Simulation summary

| crystal | space group | system | functional | remark | result |
|---|---|---|---|---|---|
| orthorhombic BaMgH4 | No. 63 | Bi_Mg, 1-in-8 replacement | HSE | - | computed occupied-unoccupied gap 0.882 eV; net spin magnetic moment per cell 1 μ_B; maximum local spin moment 0.092 μ_B |
| tetragonal Bi3O4Br | No. 123 | Ge_Bi (8-fold site), 1-in-12 replacement | HSE | - | computed occupied-unoccupied gap 1.126 eV; net spin magnetic moment per cell 1 μ_B; maximum local spin moment 0.387 μ_B |
| orthorhombic InGa4As4Sb | No. 44 | - | LDA | - | computed occupied-unoccupied gap 0.054 eV |
| trigonal NaLiZnO2 | No. 156 | Cu_Zn, 1-in-9 replacement | CAM-B3LYP | - | computed occupied-unoccupied gap 6.064 eV; net spin magnetic moment per cell 1 μ_B; maximum local spin moment 0.717 μ_B |
| monoclinic BaTeO4 | No. 14 | H_O (site 3 of 4), 1-in-32 replacement | r²SCAN | - | computed occupied-unoccupied gap 1.030 eV |
| trigonal Zn2SeTe | No. 156 | Sb_Te (site 3 of 4), 1-in-12 replacement | HSE | - | computed occupied-unoccupied gap 0.000 eV |
| Rh12Bi6Te17Se | P1 | - | HSE | - | computed occupied-unoccupied gap 0.106 eV |
| ilmenite-type LiNbO3 | - | Zn_Nb, Zn doping level: 25% | DD-r2SCANH | - | computed occupied-unoccupied gap 3.171 eV; net spin magnetic moment per cell 3 μ_B; maximum local spin moment 0.930 μ_B |
| monoclinic NbOBrI2 | No. 5 | v_O[0], 30-atom supercell | PBE0 | - | computed occupied-unoccupied gap 1.289 eV; net spin magnetic moment per cell 2 μ_B |
| GaSe | - | Se_Ga[0] in a sheet, 36-atom supercell | HSE | - | computed occupied-unoccupied gap 1.049 eV; net spin magnetic moment per cell 1 μ_B; maximum local spin moment 0.206 μ_B |
| TlSe-type InGaTe2 | No. 140 | vanadium-on-gallium substitution, 1-in-8 replacement | GGA-PBEsol | - | computed occupied-unoccupied gap 0.000 eV |
| orthorhombic Zr2BrCl5 | No. 38 | Se_Cl (site 1 of 3), 1-in-20 replacement | LDA | doubtful: a missing or small moment may come from starting with too little spin, or none | computed occupied-unoccupied gap 0.000 eV |